According to MACE-MPA-0 (machine-learned potential), In4CuAu4 (#121) has a heat of formation of -0.12 eV/atom. According to DFT-r2SCAN, ordered ZnAlSi0.5Ge0.5O4F (#5) has a heat of formation of -2.61 eV/atom. At the DFT-HSE06 level, SnAg2ZnS4 (#23) shows a heat of formation of -0.43 eV/atom. At the PET-OMat-S (machine-learned potential) level, CaAg2AlSe4 (I222) shows a heat of formation of -0.78 eV/atom. At the DFT-PBEsol level, PbSnZnSe3 (P3m1) shows a heat of formation of -0.43 eV/atom. According to WC, Sn2InAu4Sb (#139) (remark: doubtful: it includes the strain energy of another functional's geometry) has a heat of formation of -0.03 eV/atom. According to PET-OMat-S (machine-learned potential), Mn2LaGe2N (#65) has a heat of formation of -0.54 eV/atom. According to SevenNet-l3i5 (machine-learned potential), Ta4C5 (I4/m) has a heat of formation of -0.24 eV/atom. At the r²SCAN+D3(BJ) level, Zn2CuPdSr4 (#187) shows a heat of formation of -0.27 eV/atom. According to vdW-DF-C09, Os9O10 (P-1) (remark: doubtful: it includes the strain energy of another functional's geometry) has a heat of formation of -0.38 eV/atom. At the DFT-HSE06 level, RhYH6 (#166) (remark: doubtful: it includes the strain energy of another functional's geometry) shows a heat of formation of -0.51 eV/atom. At the DFT-HSE06 level, TaAu3S3Te (#160) shows a heat of formation of -0.41 eV/atom. At the DFT-r2SCAN level, In3Pd4 (#139) shows a heat of formation of -0.44 eV/atom. At the DFT-r2SCAN level, AgNaO2 (#47) shows a heat of formation of -0.77 eV/atom. At the DFT-r2SCAN level, GeAs2O7 (#176) shows a heat of formation of -1.43 eV/atom. According to PET-MAD-S 1.6 (machine-learned potential), ordered Mg0.5Cd0.5SnTe2 (#10) has a heat of formation of -0.48 eV/atom. According to DFT-HSE06, WTaSi2C4 (#156) (remark: doubtful: it includes the strain energy of another functional's geometry) has a heat of formation of 0.12 eV/atom. At the DFT-PBEsol level, PbCo2Fe (#225) shows a heat of formation of 0.35 eV/atom. At the TM level, Ba2Cu6In (P-3m1) shows a heat of formation of 0.14 eV/atom. At the DFT-HSE06 level, Li2AgNaRb4Te4 (#121) shows a heat of formation of -1.05 eV/atom. At the DFT-HSE06 level, WSnSSe3 (#6) (remark: doubtful: it includes the strain energy of another functional's geometry) shows a heat of formation of -0.30 eV/atom. According to DFT-r2SCAN, CaCoCu4O6 (Pmm2) (remark: doubtful: it includes the strain energy of another functional's geometry) has a heat of formation of -1.20 eV/atom. At the DFT-PBEsol level, TlRbSn2O3 (R-3m) shows a heat of formation of -1.21 eV/atom. According to rev-vdW-DF2, GaIn2TeSe2 (#8) has a heat of formation of -0.42 eV/atom.